Computed values

PBE+U run on orthorhombic Ba₂Co₃AgO₆ [Fmmm] finished: theoretical gap between filled and empty bands at the mesh's k-points, which can be wider than the band gap (0 if under 0.1 eV) = 1.02 eV
PBE+U run on hexagonal CsCoZn₃F₉ [P6̄c2] finished: theoretical gap between filled and empty bands at the mesh's k-points, which can be wider than the band gap (0 if under 0.1 eV) = 2.71 eV
PBE+U run on orthorhombic Cs₃Cd₂CoF₉ [Amm2] finished: theoretical gap between filled and empty bands at the mesh's k-points, which can be wider than the band gap (0 if under 0.1 eV) = 2.63 eV
PBE+U run on monoclinic CuFeMo₂O₈ [C2/c] finished: theoretical gap between filled and empty bands at the mesh's k-points, which can be wider than the band gap (0 if under 0.1 eV) = 0.51 eV